Computed values

HSE06 run on intermetallic Ti3TaIn2 (P4/mmm, No. 123), at 10 GPa finished: DOS within ~0.2 eV of E_F = 0.325 states/eV per atom
PBEsol run on TiSe (P63/mmc) finished: DOS within ~0.2 eV of E_F = 0.578 states/eV per atom, avg. Fermi velocity v_F = 2.679 10⁵ m/s
r2SCAN+rVV10 run on hafnium ruthenium cobalt phosphide (HfRuCoP2) (I-4m2, No. 119) finished: DOS within ~0.2 eV of E_F = 0.397 states/eV per atom
MS-B86bl run on LaYPd2 (Fm-3m), on the lattice of LaYAg2 finished: DOS within ~0.2 eV of E_F = 0.690 states/eV per atom, avg. Fermi velocity v_F = 5.777 10⁵ m/s